DFT results

According to r2SCAN+rVV10, the etch step (*CH2)2(*O)SiF + HF(g) + NH3(g) → (*CH2)2SiF2 + *OH + NH3(g) (HF breaking the Si-O back bond, with NH3 as the proton's relay; CH2 in place of two of the site's O neighbours) on (101) surface of α-cristobalite SiO2 with a single-silanol density of 4.9 nm⁻² (1.63 nm² surface cell) has a HOMO level of the slab before the etch step (E_vac = 0) of -7.67 eV, an energy of the lowest unoccupied state of the initial slab, referenced to vacuum of -1.38 eV, a highest occupied eigenvalue of the reacted slab, referenced to the vacuum level, with no gas-phase products present of -7.75 eV and a lowest unoccupied eigenvalue of the reacted slab, referenced to the vacuum level, with no gas-phase products present of -1.39 eV.